[r2SCAN+rVV10] B2 TiCo (Pm-3m), Pd substituting for Ti, 1 in 16: average DOS within approximately ±0.4 eV of the Fermi level = 0.555 states/eV per atom, spin polarisation of the electronic states near the Fermi level = 52.38 %, net spin magnetic moment per cell = 11.5 μB, max. atomic spin moment ms = 1.359 μB